Y_Nb in a-NbN, average over sites | RPBE on r²SCAN geometries (remark: not checked against measurements; a learned potential made the glass) | energy of substitution with Y and Nb chemical potentials taken from the bulk elements: -0.51 eV
In-Ga-Zn oxide (amorphous, 2:3:1 metal atomic ratio), O atom (neighbours Ga at 1.79 Å (which has 4 O), In at 2.01 Å (5 O), Zn at 2.03 Å (5 O); 2.15 Å from the defect) at an O vacancy holding one H (charge +1; as H on metal; the missing O was bonded to 2 In and 2 Ga; nearest metals In at 2.1 Å, Ga at 2.2 Å, Ga at 2.4 Å, In at 2.5 Å and Zn at 2.9 Å) | r²SCAN (remark: such values missed their lab check; a learned potential made the glass) | ¹⁷O quadrupole coupling C_Q (eQV_zz/h): -4.43 MHz | quadrupole asymmetry parameter η: 0.79